Simulation summary

compound  system  method  remark  bond dissociation energy (BDE) at 0 K [eV]
gas-phase dissociation InMe(NiPr2) → In(NiPr2) + CH3  -  B2GP-PLYP-D3(BJ)//ωB97X-D3(BJ)  not checked against measurements  0.61
Br atom loss from gaseous AsBr3 to form AsBr2  -  CCSD(T)//ωB97X-D3(BJ)  not checked against measurements  2.48
the gas-phase dissociation Sn(NHMe)(NEtMe) → Sn(NEtMe) + NHMe  -  ωB97M-V//ωB97X-D3(BJ)  not checked against measurements  2.89
gas-phase dissociation Ni(MeCp)F → Ni(MeCp) + F  -  B2GP-PLYP-D3(BJ)//ωB97X-D3(BJ)  not checked against measurements  4.69
Cl atom loss from gaseous AgCl(C2H4) to form Ag(C2H4)  -  r2SCAN-D4//ωB97X-D3(BJ)  not checked against measurements  4.34
the gas-phase dissociation IrClBr2 → IrClBr + Br  -  r2SCAN-D4//ωB97X-D3(BJ)  not checked against measurements  2.31
the gas-phase dissociation InCl2(dmp) → InCl(dmp) + Cl  dmp: 3-dimethylaminopropyl  ωB97M-V//ωB97X-D3(BJ)  not checked against measurements  4.26
gas-phase dissociation Sn(NHMe)4 → Sn(NHMe)3 + NHMe  -  r2SCAN-D4//ωB97X-D3(BJ)  not checked against measurements  2.27
gas-phase dissociation SiMe2(OtBu) → SiMe2 + OtBu  -  r2SCAN-D4//ωB97X-D3(BJ)  not checked against measurements  3.92
the gas-phase dissociation Ti(NH2)2(NMe2)2 → Ti(NH2)(NMe2)2 + NH2  -  r2SCAN-D4//ωB97X-D3(BJ)  not checked against measurements  3.75
gas-phase dissociation ZrCpCl3 → ZrCpCl2 + Cl  -  B2GP-PLYP-D3(BJ)//ωB97X-D3(BJ)  not checked against measurements  4.79
Sb(OH)(g) dissociating to Sb(g) and OH(g)  -  CCSD(T)//ωB97X-D3(BJ)  not checked against measurements  2.97
the gas-phase dissociation GeH3Me → GeH3 + CH3  -  B2GP-PLYP-D3(BJ)//ωB97X-D3(BJ)  not checked against measurements  3.28
gas-phase dissociation NEt3 → NEt2 + C2H5  parent molecule: triethylamine  B2GP-PLYP-D3(BJ)//ωB97X-D3(BJ)  not checked against measurements  3.05
the gas-phase dissociation SeHCl → SeH + Cl  -  r2SCAN-D4//ωB97X-D3(BJ)  not checked against measurements  2.53
F atom loss from gaseous CF3CHO to form CF2CHO  parent molecule: trifluoroacetaldehyde  B2GP-PLYP-D3(BJ)//ωB97X-D3(BJ)  not checked against measurements  4.81
gas-phase dissociation Me2C=CH2 → CH3C(CH2)2 + H  parent molecule: isobutene  ωB97M-V//ωB97X-D3(BJ)  not checked against measurements  3.76
the gas-phase dissociation GeCl2Br2 → GeClBr2 + Cl  -  CCSD(T)//ωB97X-D3(BJ)  not checked against measurements  3.73
the gas-phase dissociation Ru(allyl)Cl(CO) → RuCl(CO) + allyl  -  r2SCAN-D4//ωB97X-D3(BJ)  not checked against measurements; a ground state's spin is unsure  3.33
the gas-phase dissociation SeMe(vinyl) → Se(vinyl) + CH3  -  CCSD(T)//ωB97X-D3(BJ)  not checked against measurements  2.60
gas-phase dissociation PH2Me → PHMe + H  -  CCSD(T)//ωB97X-D3(BJ)  not checked against measurements  3.42
gas-phase dissociation AsH2(OSiMe3) → AsH2 + OSiMe3  -  CCSD(T)//ωB97X-D3(BJ)  not checked against measurements  3.50
gas-phase dissociation HfCl3(SMe) → HfCl2(SMe) + Cl  -  B2GP-PLYP-D3(BJ)//ωB97X-D3(BJ)  not checked against measurements  5.36
Cl atom loss from gaseous GaFCl to form GaF  -  B2GP-PLYP-D3(BJ)//ωB97X-D3(BJ)  not checked against measurements  1.85
I atom loss from gaseous CBr3I to form CBr3  -  CCSD(T)//ωB97X-D3(BJ)  not checked against measurements  1.65
F atom loss from gaseous AlF2I to form AlFI  -  B2GP-PLYP-D3(BJ)//ωB97X-D3(BJ)  not checked against measurements  6.49
the gas-phase dissociation Ni(CO)3(OH2) → Ni(CO)3 + H2O  -  r2SCAN-D4//ωB97X-D3(BJ)  not checked against measurements  0.36
the gas-phase dissociation InH(NMe3) → In(NMe3) + H  -  ωB97M-V//ωB97X-D3(BJ)  not checked against measurements  2.66
gas-phase dissociation Si(CH2tBu)F3 → Si(CH2tBu)F2 + F  -  B2GP-PLYP-D3(BJ)//ωB97X-D3(BJ)  not checked against measurements  6.96
SnH3 + SiH3 dissociation channel of the isolated SnH3(SiH3) molecule  -  CCSD(T)//ωB97X-D3(BJ)  not checked against measurements  2.83
the gas-phase dissociation CF3CF=CH2 → CH2CFCF2 + F  parent molecule: 2,3,3,3-tetrafluoropropene  CCSD(T)//ωB97X-D3(BJ)  not checked against measurements  5.06
Br atom loss from gaseous MnOBr to form MnO  -  r2SCAN-D4//ωB97X-D3(BJ)  not checked against measurements  2.95